1. ferroelectric Sn₂P₂S₆: HSE06 hybrid DFT computed band gap 2.82 eV
2. Li₂AgAsO₄ (I4̄2m): HSE06 hybrid DFT computed band gap 3.16 eV
3. Na₂InGaO₄ (P2/m): r2SCAN meta-GGA computed band gap 3.05 eV
4. K₂LiBi (Cmcm): HSE06 hybrid DFT computed band gap 0.86 eV
5. K₄Ce₃ZrS₈ (R3̄m): HSE06 hybrid DFT computed band gap 0.32 eV
6. C₁₁H₁₈N₂O₂ (P1̄): HSE06 hybrid DFT computed band gap 5.90 eV
7. Ag₅AuSe₄ (C2/m): HSE06 hybrid DFT computed band gap 0.00 eV
8. TlInMo₂O₈ (Pnma): HSE06 hybrid DFT computed band gap 4.89 eV
9. Al₂(CN₂)₃ (R3̄c): HSE06 hybrid DFT computed band gap 4.18 eV
10. Ti₆BiSb (Amm2): r2SCAN meta-GGA computed band gap 0.00 eV
11. Na₂Li₂TiS₄ (I4̄2m): HSE06 hybrid DFT computed band gap 3.74 eV
12. Sr2TiO(AsO4)2 (Cc): HSE06 hybrid DFT computed band gap 4.80 eV